First-principles data

Cr1 P1 Pd1 Pt4 [P4/mmm, No. 123], Ni_{Pt} defect, 1 in 16 by DFT (r2SCAN) → density of electronic states g(E) within roughly 0.4 eV on either side of the Fermi level 0.618 states/eV per atom, spin polarisation in the vicinity of the Fermi level 66.43 %, total spin magnetic moment of the cell 13.65 μB, largest atomic spin magnetic moment 3.425 μB
Zr6CO2 [P-31m] by SevenNet-0 (machine-learned potential) (remark: without LO-TO splitting) → top zone-centre optical mode 571 cm⁻¹
Li2YScSe4 [P2/m], Hf substituting for Sc, 1 in 4 by DFT (r2SCAN) → lattice constant a 6.840 Å, lattice parameter b 3.946 Å, c-axis length 6.844 Å, average nearest-neighbor distance at the 6-coordinate dopant site 2.708 Å, lattice volume change on a per-atom basis -0.650 %
Al1 Cu1 Mg3 Y3 Zn1 [P-6, No. 174], Sc_{Y} defect, 1 in 9 by DFT (r2SCAN) → substitutional energy 0.3 eV
Au2 Ca1 Sr2(100) slab [P4/mbm, No. 127], 12.1 Å film by DFT-PBEsol → density of electronic states g(E) within roughly 0.2 eV on either side of the Fermi level 0.622 states/eV per atom
Mg2SeTe [R-3m], (11-20) surface, 8.0 Å film by TASK → theoretical bandgap energy 3.1 eV
Al3 As3 B5 P5 [P3m1, No. 156], Se_{P} defect (site 1 of 5), 1 in 15 by DFT (r2SCAN) (remark: doubtful: the cells may differ in a second way, such as a distortion that only some of them made, so their differences needn't come from the stated change) → substitutional energy 1.4 eV
C5 Ta3 V2(110) slab [I4/mmm, No. 139], 8.7 Å film by PET-OMAD-S (machine-learned potential) → surface energy σ 1.5 J/m²
Ta1 W4(100) slab [I4/m, No. 87], 17.8 Å film by hybrid DFT (HSE06) → E_vac − EF 4.4 eV
Bi5SbSe2Te7 [Cm], sheet, 1 layer by HISS → electron affinity (EA) 4.4 eV
Ba2 O7 V2(110) slab [C2/m, No. 12], 12.3 Å film by r²SCAN+rVV10 (remark: doubtful: the cells may differ in a second way, such as a distortion that only some of them made, so their differences needn't come from the stated change) → surface energy σ 0.5 J/m²
Ag1 Au1 Mg1 Ti1 [F-43m, No. 216], Cu_{Ag} defect, 1 in 8 by DFT (r2SCAN) → lattice constant a 6.476 Å, average nearest-neighbor distance at the 8-coordinate dopant site 2.741 Å, lattice volume change on a per-atom basis -0.978 %
In1 Mg3 Pd2(110) slab [P4/mmm, No. 123], 8.7 Å film by HISS → E_vac − EF 4.0 eV
SrAu3Si2 [C2/m], (100) surface, 7.3 Å film by hybrid DFT (HSE06) → E_vac − EF 3.4 eV
Cd2SnS2Se [P3m1] by WC → theoretical occupied-unoccupied gap 0.000 eV
As1 Ba1 Cu1(110) slab [I41md, No. 109], 4.7 Å film by hybrid DFT (HSE06) → theoretical bandgap energy 0.7 eV